DFT results

Calculations on Si substituting for Cu at the (101)[010] symmetric tilt grain boundary in θ-CuAl<sub>2</sub> (solute coverage 4.34 atoms/nm²) with r²SCAN (remark: a lower structure of the clean boundary exists; the solute's site lies off the boundary plane) yield a closest Si-Cu approach of 2.42 angstrom, a closest Si-Al approach of 2.47 angstrom, a q<sub>Bader</sub>(Si solute) of -1.84 e and an additional expansion perpendicular to the boundary plane vs. the clean boundary of 0.23 angstrom.
With r²SCAN, we obtain for the substitutional Al-Si pair (both on Cu sites) in Cu in Fm-3m, no. 225 (supercell of 108 sites, pair distance 4.40 Å, ideal sites 4.37 Å apart, 2 shared host neighbours) a d<sub>min</sub>(Si-Cu) of 2.50 angstrom and an off-center displacement of Si of 0.02 angstrom.